DFT results

Cd3O2Cl2 (P21/c); DFT-r2SCAN; energy of formation: -1.31 eV/atom
PbLi$_2$Cl$_6$ (C2, monoclinic); r2SCAN+rVV10; energy of formation: -1.43 eV/atom
Na3BaLaO4 (Cm); DFT-r2SCAN; energy of formation: -2.32 eV/atom
Nb$_5$Ti$_5$Ge$_6$ (P$\bar{6}$, hexagonal); DFT-PBEsol; energy of formation: -0.62 eV/atom
Rb3W2Mo4As6 (I4/mmm); DFT-r2SCAN; energy of formation: -0.33 eV/atom
Ga$_8$RhTi$_2$ (P4/mmm, tetragonal); DFT-r2SCAN; energy of formation: -0.40 eV/atom
Al$_3$Tc$_3$Ge$_2$Si (C2, monoclinic); DFT-r2SCAN; energy of formation: -0.50 eV/atom
Dy$_4$Te$_3$S$_4$ (C2/m, monoclinic); DFT-r2SCAN; energy of formation: -1.99 eV/atom
NaBaMgAg (P4/nmm); DFT-r2SCAN; energy of formation: -0.15 eV/atom
Ir$_4$LaB$_4$ (P4$_2$/nmc, tetragonal), ISPIN = 1; DFT-r2SCAN; energy of formation: -0.51 eV/atom
CuAu-ordered copper aluminum disulfide; HSE06+D3; energy of formation: -0.95 eV/atom
CoP2 (Pa-3); DFT-r2SCAN; energy of formation: -0.27 eV/atom